crystal & symmetry & theory & remark & energy of mixing from GeTe and SnTe in the R3m structure [meV/atom] \\
\hline
Sn3GeTe4 & R3m & GGA-PBEsol & - & 17.88 \\
SnGeTe2 & Pm & vdW-DF & doubtful: it includes the strain energy of another functional's geometry & 4.576 \\